First-principles data

Crystal	Symmetry	Case	Functional	Largest atomic spin magnetic moment [μ_B]
LiEuSn	P6_3mc	-	PBE+U	6.760
calcite-type CoCO3	-	FM state	PBE	2.624
BaMnAsBi	I4/mmm	-	HSE06	4.233
VSe	Cmcm	-	PBEsol	2.079